Task: estimate the DFT-r2SCAN result for Sr2Ca2S3O in Imm2.
Answer: average volume per atom 23.2 Å³ per atom

Task: estimate the SCAN+rVV10 result for MnMo5Ru2C4N4 in P-3m1 (dopants far apart).
Answer: near-Fermi-level density of states (DOS, window half-width ≈ 0.4 eV) 0.554 states/eV per atom

Task: estimate the MACE-MPA-0 (machine-learned potential) result for the V_{As}^{×} defect in SrAs in Immm (32-atom supercell, Sr-rich conditions).
Answer: defect formation enthalpy ΔHf -0.34 eV

Q: What does DFT-r2SCAN give for Fe6Co4PdNi in P4mm?
A: The near-Fermi-level density of states (DOS, window half-width ≈ 0.4 eV) is 0.609 states/eV per atom, the electron spin polarization in an energy window around EF is -58.78 % and the largest on-site spin moment is 3.097 Bohr magnetons.

Task: estimate the DFT (LDA) result for the Ni_{Ga}^{×} defect (4-fold site) in ordered LaNi2In0.5Ga1.5 in P-4m2 (cell size N_atoms = 30).
Answer: near-Fermi-level density of states (DOS, window half-width ≈ 0.4 eV) 0.785 states/eV per atom

Q: What does HSE06@PBE give for a cubic dilithium sulfide(110) slab (film 16.1 angstroms in thickness)?
A: The computed smallest valence-to-conduction band gap at the same k-point is 4.474 eV.

Q: What does DFT-HSE06 give for Ni6MnFe5 in Cm (remark: doubtful: it includes the strain energy of another functional's geometry)?
A: The formation energy per atom is -0.05 eV atom⁻¹.

Task: estimate the r²SCAN+D3(BJ) result for Ta3S2 in I4/mmm.
Answer: near-Fermi-level density of states (DOS, window half-width ≈ 0.4 eV) 0.469 states/eV per atom

Task: estimate the DFT-r2SCAN result for the Hg_{Zn} defect in ordered Mg0.2Cd0.4Zn0.4O in I-4m2 (1/10 substitution).
Answer: energy of substitution 2.82 eV

Task: estimate the SevenNet-l3i5 (machine-learned potential) result for a NbPt8(001) slab in I4/mmm (film 3.9 angstroms in thickness).
Answer: specific surface energy 1.77 J m-2

Q: What does DFT-PBEsol give for the (11-20) surface of Nb2VWC3 in R3m (6.1 Å film)?
A: The near-Fermi-level density of states (DOS, window half-width ≈ 0.2 eV) is 0.598 states/eV per atom.

Task: estimate the DFT-HSE06 result for HfMnO4 in P2/c (remark: not the ground state).
Answer: computed electronic band gap 2.65 eV